3C-SiC (space group F-43m), complex formed by C-site O and a C vacancy defect, 3C polytype, charge +1, spin 1/2, about Cs symmetry, nucleus: Si with 2 C at 2.02 Å and 3 Si at 2.35 to 2.63 Å, 2.63 Å from the atom with the most spin by DD-PBE0 on HSE06 geometries → net unpaired spin inside the atomic Voronoi polyhedron 0.105 electrons
gas-phase dissociative electron attachment e⁻ + Sb(vinyl)Cl2 → SbCl2 + C2H3⁻ by r2SCAN-D4//ωB97X-D3(BJ) (remark: not checked against measurements) → thermochemical onset at 0 K 2.13 eV
OH-terminated α-quartz SiO$_{2}$(0001) (geminal silanols, 9.7 OH/nm²), etch step (*O)SiF3 + HBr(g) → *OH + SiBrF3(g) (HBr breaking the last Si-O back bond; once the site has reacted with 1 HF), cell area 1.44 nm² by HSE06-D3(BJ)//r2SCAN+rVV10 (remark: not checked against measurements) → E$_{ads}$ = E(surface + reactant) − E(surface) − E(reactant) -0.27 eV, energy of reaction for infinitely separated reactants and products 0.30 eV, reaction energy from separated reactants to adsorbed products -0.11 eV, desorption energy of the gas-phase product 0.42 eV
NEt3 adsorbed on amorphous Si2N2O with 1.7 NH2, 3.4 OH and 3.4 NH per nm², coverage 0.85 per nm², intact by ωB97M-V//r2SCAN+rVV10 (remark: not checked against measurements; one small patch, and a learned potential made the glass; the surface is metastable, as it has a lower form) → energy of adsorption, negative when adsorption is favorable -0.85 eV
tetragonal (P42/nmc) Hf0.5Zr0.5O2 with Ca on 9.38% of the cation sites and compensating vacancies on 4.69% of the O sites, stress-free, one quasi-random Zr15Hf14Ca3O61 cell by HSE06 (remark: not checked against measurements; the tetragonal cell is distorted, and is tetragonal only on average; nearer to cubic than to tetragonal) → calculated bandgap (counting any defect levels) 5.51 eV
GaAs (space group F-43m), three-layer twin on (111), interface pair recurring every 59 Å by TASK on r2SCAN geometries (remark: not checked against measurements; a shift away from the gap comes only from the repetition) → calculated BGN 0.006 eV, valence band maximum relative to that of the perfect crystal 0.015 eV, ΔE$_{c}$ relative to the perfect crystal (positive = higher in energy) 0.009 eV
GaNi (space group Pm-3m), glide by [001] on the (110) slip plane by RPBE on r2SCAN geometries (remark: not checked against measurements) → unstable stacking energy, atoms relaxed laterally as well as along the fault normal 280 mJ/m²
H adatom on Ru(10-15) precovered with 5.9 C$_{2}$H$_{5}$ per nm², supercell area of 1.35 nm² by optB88-vdW//rev-vdW-DF2 (remark: the same calculation in rev-vdW-DF2 missed its lab check on clean surfaces; the layer rearranges into a lower form than its reference; the search may have missed a lower arrangement of the layer) → energy of formation from H$_{2}$(g) -0.54 eV, ΔE$_{ads}$ relative to the clean surface (positive = weaker adsorption) 0.07 eV
third transition state for cleavage of the Ge–Si bond in the SiGe cluster model Ge(GeH$_{3}$)(SiH$_{3}$)(OH)-SiH$_{3}$ by OH⁻ in aqueous solution, 3 further explicit waters, etchant at 1 mol/L, associative path; at this point: H transfer by ωB97M-V/SMD//B3LYP-D4 → IAO-derived charge of the germanium center 0.86 e, IAO partial charge of the leaving silicon atom 0.01 e
molybdenite (MoS$_{2}$) (space group P6$_{3}$/mmc), S-site F, 2H polytype, at the measured lattice, charge -1, atom: Mo with 5 S at 2.34 to 2.40 Å and 1 F at 2.88 Å, 2.9 Å from the defect by r²SCAN → Mo Bader charge q (ground state) 1.17 e, Bader charge difference Δq of Mo (defective minus pristine crystal) -0.09 e
hydroxylated alpha-phase Al$_{2}$O$_{3}$ (0001) with 15.3 × 10¹⁴ bridging OH groups per cm², C atom (in C13H17HfO; bonded to 3 H and C; C-C 1.49 Å) of the adsorbed product of the step O-H* + Hf(MeCp)2Me(OMe) → O-Hf(MeCp)2(OMe)* + CH4, θ = 0.73 nm⁻² by HSE06 ΔSCF on r2SCAN+rVV10 geometries (remark: not checked against measurements; the product may have lower forms) → core-level C 1s binding-energy shift (relative to C bonded to 3 H and C in gaseous Hf(MeCp)2Me(OMe)) -1.93 eV
polar orthorhombic ZrO$_{2}$ (space group 29) with cation-site Sc at 6.25% and compensating O vacancies on 1.56% of the O sublattice, 0% biaxially strained (001) film, disorder represented by a single Zr$_{30}$Sc$_{2}$O$_{63}$ SQS, concerted polarization flip along the tetragonal pathway by HSE06 on r2SCAN+rVV10 geometries (remark: not checked against measurements) → barrier height for polarization switching 32.1 meV per formula unit
amorphous indium gallium zinc oxide with an atomic ratio of In:Ga:Zn = 3:2:1, O atom (bonded to 2 In and 1 Ga; 3.81 Å from the defect) at an O vacancy holding one H (charge -1; as H on metal; the missing O was bonded to 2 In, 1 Ga and 1 Zn; nearest metals Ga at 2.1 Å, In at 2.1 Å, Zn at 2.4 Å, In at 2.5 Å and In at 3.6 Å) by LAK on r2SCAN geometries (remark: such values missed their lab check; a learned potential made the glass; metals trap two of the electrons, and in HSE06 such forms are almost never as stable as charge +1; includes a lasting rearrangement of the glass) → ¹⁷O quadrupole coupling constant (C_Q) 5.11 MHz
Ge-substituted 4H-SiC (P63mc, 6.25% of C atoms replaced, dopant density 3.0×10²¹ cm⁻³), ordered neutral h-site dopants, 4 Si neighbors, undoped-host lattice (r2SCAN), site sym. 3m, w/o SOC by r²SCAN (remark: not checked against measurements; another form is close in energy, and other methods may prefer it; the valence band edge is ill-defined) → calculated mean energy of the second-lowest impurity band in the gap (above the valence band edge) 0.77 eV, calculated bottom of the second-lowest impurity band in the gap (above the valence band edge) -0.17 eV, calculated top of the second-lowest impurity band in the gap (above the valence band edge) 1.51 eV, filling of the second-lowest impurity band in the gap 100 %, share on Ge of the second-lowest impurity band in the gap 35 %, share on Ge's neighbors of the second-lowest impurity band in the gap 28 %
Si(110) with an adlayer of H, band of the Si-H stretch of SiH bonded to Ge and two Si (2 modes per cell) at the reacting site before the step H* + H* → H2(g) (at two bonded surface atoms (Si-H and Ge-H)), 1.3 nm² surface cell by r2SCAN+rVV10 (remark: not checked against measurements; this method's intensities are noisy on Si and Ge, and weak ones by twofold or more) → IR band intensity per simulation cell (electric field along the surface normal) 24 km/mol
an isolated pair of neutral S and Ir atoms, lowest electronic state found, head-on collision, by centre-of-mass energy by scalar-relativistic Hartree-Fock (remark: not checked against measurements) → r$_{min}$(E = 300 eV) 0.827 Å, r$_{min}$(E = 1000 eV) 0.590 Å, r$_{min}$(E = 3000 eV) 0.4161 Å
Li (space group Im-3m), r2SCAN structure by HSE06 → areal ballistic conductance for transport normal to the (001) plane 0.775 ×10¹⁵ S/m², areal ballistic conductance for transport normal to the (110) plane 0.769 ×10¹⁵ S/m², areal ballistic conductance for transport normal to the (111) plane 0.791 ×10¹⁵ S/m²
amorphous gallium zinc oxide with an atomic Ga:Zn ratio of 5:1, Ga atom (bonded to 4 O; 2.49 Å from the defect) at an O vacancy (charge 0; the missing O was bonded to 3 Ga; nearest metals Ga at 1.5 Å, Ga at 1.9 Å, Ga at 2.5 Å, Ga at 3.1 Å and Ga at 3.5 Å) by r²SCAN (remark: not checked against measurements; a learned potential made the glass; with the core hole its sign may differ) → Ga 1s binding energy shift without final-state effects, relative to the Ga average in the defect-free film 0.15 eV, Ga 1s binding energy shift without final-state effects, relative to the same atom in the absence of the defect 0.02 eV
gaseous Ir(allyl)(CO)3, name: (allyl)tricarbonyliridium by binary-encounter-Bethe (BEB) theory on Hartree-Fock orbitals with an ωB97M-V threshold (remark: not checked against measurements; Hartree-Fock's electronic state may differ from DFT's) → Maxwellian electron-impact ionization rate coefficient at T$_{e}$ = 2 eV 5.9e-16 m³/s, Maxwellian electron-impact ionization rate coefficient at T$_{e}$ = 3 eV 4e-15 m³/s, Maxwellian electron-impact ionization rate coefficient at T$_{e}$ = 5 eV 2.4e-14 m³/s, Maxwellian electron-impact ionization rate coefficient at T$_{e}$ = 10 eV 1.3e-13 m³/s
crystalline silicon (Fd-3m) with 9.2×10²⁰ cm⁻³ of arsenic impurities occupying 1.85% of the lattice sites, periodic dopants in the neutral charge state, lattice vectors of the r2SCAN-relaxed undoped host by r²SCAN (remark: the same calculation in HSE06 missed its lab check) → [m$_{opt}$(SOC) − m$_{opt}$(no SOC)]/m$_{opt}$(no SOC) for the rigid-band pristine host with the same number of electrons 0.0 %
polar orthorhombic (Pca21) ZrO$_{2}$ with Ge on 6.25% of the cation sites, -2% biaxially strained (111) film, disorder represented by a single Zr$_{30}$Ge$_{2}$O$_{64}$ SQS, concerted polarization flip, polar and spacer layers exchanging roles by LDA (remark: the same calculation in r2SCAN+rVV10 missed its lab check; probably an upper bound; real films switch at far lower fields) → ideal coercive field from the steepest point of the switching energy profile, forward 9.1 MV/cm, theoretical intrinsic coercivity from the steepest slope of the polarization-reversal path, backward 9.1 MV/cm
amorphous indium gallium zinc oxide with an atomic ratio of In:Ga:Zn = 1:2:1, In atom (with a share of the trapped electrons; neighbours O at 2.23, 2.24 and 2.33 Å; nearest metal Zn at 3.00 Å; 2.3 Å from the defect) at an O vacancy holding one H (charge -1; as H on metal; the missing O was bonded to 3 In and 1 Ga; nearest metals Ga at 2.3 Å, In at 2.3 Å, In at 2.4 Å, In at 2.5 Å and Zn at 3.1 Å) by LAK on r2SCAN geometries (remark: such values missed their lab check, which had only other elements; a learned potential made the glass; it may ionize in a larger cell; metals trap two of the electrons, and in HSE06 such forms are almost never as stable as charge +1; includes a lasting rearrangement of the glass) → ¹¹⁵In NQCC (C_Q) -290 MHz, EFG asymmetry parameter η 0.67
two-atom system of uncharged Ag and Hg in free space, lowest electronic state obtained, classical binary collision, repulsive part of the potential only, energy in the centre-of-mass frame by scalar-relativistic LDA (remark: not checked against measurements) → momentum-transfer cross section at 100 eV 5.71 Å², momentum-transfer cross section at 300 eV 3.73 Å², momentum-transfer cross section at 1000 eV 2.14 Å², momentum-transfer cross section at 3000 eV 1.21 Å²
Zr at the coincidence interface of Cu(111) with Ta-terminated WC-type TaN(0001), one solute atom per 0.66 nm², matched at 4:3 surface cells, rotated by 30°, TaN strained by -0.6% and -0.6% by RPBE (remark: not checked against measurements; an idealized interface, with no sites tried inside the TaN) → minimum segregation energy over all sites, relative to a substitutional site in bulk Cu (negative if bound) -0.38 eV